Computed values

According to r2SCAN, from the Fermi surface, Ni4AlSi3 (R3) has an average Drude plasma frequency of 3.12 eV.

At the HSE06 level, BeMg$_3$Se$_4$ (I$\bar{4}$2m, #121) shows a mean atomic volume of 23.8 Å3/atom.

According to HSE06, Be$_3$GeAs$_2$Te$_2$ (P$\bar{4}$m2, #115) has a calculated minimum direct band gap of 1.32 eV.

At the Boltzmann equation in r2SCAN+rVV10 level, In$_2$SeS$_2$ (I4$_1$md, #109) shows a ratio of largest to smallest principal lattice thermal conductivity at 300 K from the phonon Boltzmann equation at the r²SCAN level of 1.14, a minimum principal component of κ$_{ph}$(300 K) from the BTE at the r²SCAN level of 1.28 W m⁻¹ K⁻¹, an average frequency-normalised phonon broadening at 300 K from r2SCAN including dispersion interactions of 2.7 % and a mean κ$_{lat}$ at T = 300 K obtained by solving the phonon Boltzmann equation with r2SCAN force constants of 1.39 W m⁻¹ K⁻¹.

At the r2SCANh, of the electrons alone, at long wavelengths level, Sr$_2$MgZnC$_4$N$_8$ (Pban, #50) shows a birefringence of 0.420 and a refr. index of 1.853.

At the harmonic phonons in HSE06 (with PBEsol+U's Born charges) level, Sr2Ir3O8 (C2/m) (element: Sr) shows a lowest HSE06 optical phonon frequency at Γ (negative if imaginary) of 119 cm-1, a highest Γ-point phonon frequency without LO-TO splitting (HSE06) of 687 cm-1, a wavenumber of the softest cell-doubling phonon with the HSE06 hybrid functional (negative when imaginary) of 45 cm-1, a largest imaginary phonon frequency (HSE06, given as negative, 0 if none) of 0 cm-1, a phonon ω$_{max}$ (HSE06) of 697 cm-1 and a mean phonon wavenumber at the HSE06 level of 364 cm-1.

According to r2SCAN, Au$_7$Pd$_5$ (C2/m, #12) has a B$_0$ of 167 GPa.

According to r2SCAN, V2Mn3Ge3 (P63/mcm) has an elastic shear modulus of 67 GPa and an E of 170 GPa.

According to r2SCAN+D4, Ag$_2$Li$_4$Te$_3$ (P$\bar{3}$m1, #164) has an E$_{compound}$ − E$_{competing}$ phases of 19 meV atom⁻¹.

According to isotropic Eliashberg theory in r2SCAN, Al$_3$Ca$_3$SrSi$_5$ (Pmm2, #25) has a T$_c$ (isotropic Migdal–Eliashberg) of 4.6 K.

According to r2SCAN, B3O2F5 (Cc) has a B$_0$ of 21 GPa.

At the r2SCAN level, PbZnCs$_2$ (100) (Cmcm, #63) shows an ionization potential (IP) of 1.49 eV.